Calculated properties

## 6H-SiC [P63mc], Mo substituting for Si (site 1 of 3), 4.17% Mo
PBEsol+DMFT results
largest long-lived d-shell local moment in the paramagnetic state: 1.557 Bohr magnetons
maximum equal-time d-shell moment: 2.170 Bohr magnetons

## hexagonal RuIr2Co9 [P-6m2, hexagonal]
PBEsol+DMFT results
largest long-lived d-shell local moment in the paramagnetic state: 0.788 Bohr magnetons
maximum equal-time d-shell moment: 1.627 Bohr magnetons

## monoclinic NbOI3 [C2, monoclinic], Br-for-I substitution (site 3 of 3), with 8.33% bromine
PBEsol+DMFT results
largest long-lived d-shell local moment in the paramagnetic state: 0.052 Bohr magnetons
maximum equal-time d-shell moment: 1.564 Bohr magnetons

## layered perovskite Sr2RuO4
PBEsol+DMFT results
largest long-lived d-shell local moment in the paramagnetic state: 0.847 Bohr magnetons
maximum equal-time d-shell moment: 1.735 Bohr magnetons

## rhombohedral Li7TaO6 [R3, rhombohedral], Co-for-Li substitution (site 1 of 3), sublattice concentration 1/14
PBEsol+DMFT results
largest long-lived d-shell local moment in the paramagnetic state: 1.939 Bohr magnetons
maximum equal-time d-shell moment: 1.970 Bohr magnetons

## rhombohedral CrTi2ZrN4 [R3m, rhombohedral], P-for-N substitution (next to 3 Cr and 3 Ti), sublattice concentration 1/16
PBEsol+DMFT results
largest long-lived d-shell local moment in the paramagnetic state: 2.535 Bohr magnetons
maximum equal-time d-shell moment: 2.838 Bohr magnetons

## tetragonal GdFe2B2 [I4/mmm, tetragonal], (100) surface, t_film = 7.2 Å
PBEsol+DMFT results
largest long-lived d-shell local moment in the paramagnetic state: 0.971 Bohr magnetons
maximum equal-time d-shell moment: 1.901 Bohr magnetons
mass enhancement m*/m: 2.256

## cubic MnCo2Ge [Fm-3m, cubic], As-for-Co substitution, sublattice concentration 1/16
PBEsol+DMFT results
largest long-lived d-shell local moment in the paramagnetic state: 3.411 Bohr magnetons
maximum equal-time d-shell moment: 3.590 Bohr magnetons